crystal  system  theory  remark  nuclear quadrupole coupling constant C_Q of ¹⁷O [MHz]
amorphous InGaZnO4 generated with a cooling rate of 270 K/ps  O atom (bonded to 1 In, 2 Ga and 1 Zn at 1.85 to 2.34 Å), non-defective cell, melt-quench realization 5  LAK on r²SCAN geometries  such values missed their lab check; a learned potential made the glass  3.48